DFT results

compound & symmetry & theory & result \\
\hline
Zn2(AsO4)(OH) & P-1 & r²SCAN & mean Bader charge (Zn) 1.40 e; mean Bader charge (H) 0.61 e; mean Bader charge (As) 2.83 e; mean Bader charge (O) -1.25 e \\
monoclinic Ba$_{6}$Ge$_{2}$HN & P2$_{1}$/c, no. 14 & r²SCAN+rVV10 & mean Bader charge (Ba) 1.15 e; mean Bader charge (Ge) -2.14 e; mean Bader charge (N) -1.84 e; mean Bader charge (H) -0.76 e \\
tetragonal MnNi$_{2}$Pt & P4/mmm, no. 123 & r²SCAN & mean Bader charge (Mn) 0.87 e; mean Bader charge (Ni) 0.05 e; mean Bader charge (Pt) -0.96 e \\
Pd3AgSb8 & R-3 & r²SCAN & mean Bader charge (Pd) -0.53 e; mean Bader charge (Ag) -0.25 e; mean Bader charge (Sb) 0.23 e \\
tetragonal Cu$_{2}$EuF$_{2}$S$_{2}$Sr & P4mm, no. 99 & r²SCAN & mean Bader charge (Sr) 1.62 e; mean Bader charge (Eu) 1.59 e; mean Bader charge (Cu) 0.42 e; mean Bader charge (S) -1.17 e; mean Bader charge (F) -0.85 e \\
Ni5Zn4 & I4/mmm & r²SCAN & mean Bader charge (Ni) -0.17 e; mean Bader charge (Zn) 0.21 e \\
orthorhombic Co$_{3}$Sc$_{2}$Ta & Cmmm, no. 65 & r²SCAN & mean Bader charge (Sc) 1.47 e; mean Bader charge (Ta) 0.88 e; mean Bader charge (Co) -1.27 e \\
orthorhombic AcO$_{9}$P$_{3}$ & C222$_{1}$, no. 20 & r²SCAN & mean Bader charge (Ac) 2.49 e; mean Bader charge (P) 3.89 e; mean Bader charge (O) -1.57 e \\
rhombohedral Al$_{2}$F$_{9}$In$_{3}$ & R-3c, no. 167 & r²SCAN & mean Bader charge (In) 0.95 e; mean Bader charge (Al) 2.63 e; mean Bader charge (F) -0.90 e \\
MoO(P2O7) & Pnma & r²SCAN & mean Bader charge (Mo) 2.95 e; mean Bader charge (P) 3.90 e; mean Bader charge (O) -1.34 e \\
RbTlTcBr6 & C2/c & r²SCAN+rVV10 & mean Bader charge (Rb) 0.86 e; mean Bader charge (Tl) 0.72 e; mean Bader charge (Tc) 1.44 e; mean Bader charge (Br) -0.50 e \\
tetragonal Fe$_{2}$GaNb & P4/mmm, no. 123 & r²SCAN & mean Bader charge (Fe) -0.27 e; mean Bader charge (Nb) 0.80 e; mean Bader charge (Ga) -0.26 e \\
monoclinic C$_{10}$H$_{16}$Cl$_{6}$ & C2/c, no. 15 & r²SCAN+rVV10 & mean Bader charge (C) 0.08 e; mean Bader charge (H) 0.07 e; mean Bader charge (Cl) -0.31 e \\
tetragonal AlY$_{2}$Zn$_{7}$ & P-4m2, no. 115 & r²SCAN & mean Bader charge (Y) 1.69 e; mean Bader charge (Zn) -0.61 e; mean Bader charge (Al) 0.91 e \\
Ti2PdPt3 & Cmmm & r²SCAN & mean Bader charge (Ti) 1.53 e; mean Bader charge (Pd) -0.30 e; mean Bader charge (Pt) -0.92 e \\
monoclinic CsErO$_{7}$P$_{2}$ & P2$_{1}$/c, no. 14 & r²SCAN & mean Bader charge (Cs) 0.91 e; mean Bader charge (Er) 2.33 e; mean Bader charge (P) 3.88 e; mean Bader charge (O) -1.57 e \\
trigonal F$_{6}$Hg$_{2}$Re & P-31m, no. 162 & r²SCAN+rVV10 & mean Bader charge (Hg) 0.38 e; mean Bader charge (Re) 3.01 e; mean Bader charge (F) -0.63 e \\
tetragonal LaPdSc$_{2}$ & P4/mmm, no. 123 & r²SCAN & mean Bader charge (La) -0.21 e; mean Bader charge (Sc) 1.14 e; mean Bader charge (Pd) -2.07 e \\
Mg(HSeO3)2·4H2O & C2/c & r²SCAN+rVV10 & mean Bader charge (Mg) 1.78 e; mean Bader charge (H) 0.65 e; mean Bader charge (Se) 2.08 e; mean Bader charge (O) -1.24 e \\
monoclinic CrS$_{4}$Ti$_{2}$ & C2/m, no. 12 & r²SCAN & mean Bader charge (Cr) 1.25 e; mean Bader charge (Ti) 1.69 e; mean Bader charge (S) -1.16 e \\
triclinic C$_{8}$H$_{8}$O$_{5}$ & P-1, no. 2 & r²SCAN+rVV10 & mean Bader charge (C) 0.59 e; mean Bader charge (H) 0.16 e; mean Bader charge (O) -1.20 e \\
orthorhombic Rb$_{2}$C$_{2}$ (dirubidium acetylide) & Pnma, no. 62 & r²SCAN & mean Bader charge (Rb) 0.81 e; mean Bader charge (C) -0.81 e \\
C4H6CdClN2O4P & P-1, #2 & r²SCAN+rVV10 & mean Bader charge (Cl) -0.68 e \\
tetragonal Bi$_{2}$Cs$_{2}$Gd$_{2}$S & I4/mmm, no. 139 & r²SCAN+rVV10 & mean Bader charge (Cs) 0.70 e; mean Bader charge (Gd) 1.61 e; mean Bader charge (Bi) -1.59 e; mean Bader charge (S) -1.43 e \\
monoclinic As$_{4}$GePd & P2$_{1}$/c, no. 14 & r²SCAN & mean Bader charge (Pd) -0.09 e; mean Bader charge (Ge) 0.52 e; mean Bader charge (As) -0.11 e \\
tetragonal Ga$_{2}$Nb$_{2}$V & P4/mbm, no. 127 & r²SCAN & mean Bader charge (Nb) 0.75 e; mean Bader charge (V) 0.65 e; mean Bader charge (Ga) -1.08 e \\
trigonal Br$_{9}$CaCs$_{3}$Sn$_{2}$ & P-3m1, no. 164 & r²SCAN+rVV10 & mean Bader charge (Cs) 0.88 e; mean Bader charge (Ca) 1.53 e; mean Bader charge (Sn) 1.21 e; mean Bader charge (Br) -0.73 e \\
cubic CdCoHo$_{4}$ & F-43m, no. 216 & r²SCAN & mean Bader charge (Ho) 0.90 e; mean Bader charge (Co) -2.19 e; mean Bader charge (Cd) -1.35 e \\
monoclinic Ag$_{2}$CrS$_{6}$V$_{2}$ & C2/m, no. 12 & r²SCAN & mean Bader charge (Ag) 0.39 e; mean Bader charge (Cr) 1.37 e; mean Bader charge (V) 1.57 e; mean Bader charge (S) -0.88 e \\
monoclinic Cl$_{2}$I$_{4}$PtRb$_{2}$ & C2/m, no. 12 & r²SCAN+rVV10 & mean Bader charge (Rb) 0.84 e; mean Bader charge (Pt) 0.46 e; mean Bader charge (I) -0.28 e; mean Bader charge (Cl) -0.51 e \\
orthorhombic AlGa$_{3}$NiY & Cmcm, no. 63 & r²SCAN & mean Bader charge (Y) 1.59 e; mean Bader charge (Ni) -1.24 e; mean Bader charge (Ga) -0.38 e; mean Bader charge (Al) 0.78 e \\
orthorhombic BaCu$_{5}$Ga$_{7}$ & Imm2, no. 44 & r²SCAN & mean Bader charge (Ba) 1.07 e; mean Bader charge (Cu) -0.17 e; mean Bader charge (Ga) -0.03 e \\